{"compound": "cleavage of chlorine from surface-bound SiClCH3, with SiCH3 and Cl both staying adsorbed, on Mo5Si3(110) terminated by silicon", "method": "rev-vdW-DF2", "silicon-chlorine distance in the activated complex (bond being broken) [Å]": 2.98, "ν‡ (magnitude of the imaginary frequency, fixed slab) [1/cm]": 108, "net QTAIM charge on the adsorbate in the transition state [e]": -0.51, "E_ZPE(TS) − E_ZPE(IS) [eV]": -0.02}